Calculated properties

- monoclinic NaCaTiTaO6 (space group Pc): r2SCAN rigidity modulus 95 GPa, modulus of elasticity 237 GPa
- (20-1)-oriented monoclinic Y8As4S3 surface (space group C2/m): r2SCAN+rVV10 surface formation energy 0.9 J m-2
- monoclinic In3AsP2 (space group Cc): HSE06 calculated energy band gap 1.0 eV
- CaPtZn2 (space group Pnma): r2SCAN volume 19 A^3/atom
- monoclinic Y4CoTe (space group P2_1/m): r2SCAN+rVV10 net magnetic moment μ 0.0 Bohr magnetons per atom
- monoclinic Cs4KBi4 (space group C2/m): r2SCAN+rVV10 ρ 5.23 g/cc, formation energy with respect to competing phases 22 meV per atom, cohesive energy of the solid 2.10 eV atom⁻¹, DOS at EF 0.26 per eV per atom
- monoclinic Sn8O8(TeO4)(SO4)7 (space group C2), carriers: electrons: HSE06 HSE06 conduction-band effective mass in the light-mass direction 0.75 m_e, HSE06 electron effective mass along the heaviest direction 1.10 m_e, assured conduction-band density of states effective mass at the HSE06 level 0.87 m_e, HSE06 Fermi surface complexity factor for electrons 0.9, assured Fermi surface complexity factor for electrons from HSE06 0.9, HSE06 minimum direct CB1–CB2 splitting near the CBM 1.2 eV
- Zr3Sb (space group I-4): r2SCAN volume 23 A^3/atom